Calculated properties

- Ag1 Hf2 Zn1 (space group #99): r2SCAN meta-GGA resistivity × MFP, worst axis 28.9 ×10⁻¹⁶ Ω m²
- H2 I1 Rb3 (space group #164): HSE06 hybrid DFT calculated min. direct gap 4.24 eV, calculated SOC-corrected band gap 4.19 eV, calculated smallest direct gap including spin–orbit coupling (SOC) 4.19 eV
- Be1 Cs1 F6 Gd1 (space group #11): r2SCAN meta-GGA magnetic moment per atom 0.78 μB/atom
- Ni2RhB (space group Cmcm): r2SCAN meta-GGA μ_Ni 0.21 Bohr magnetons, μ_Rh 0.18 Bohr magnetons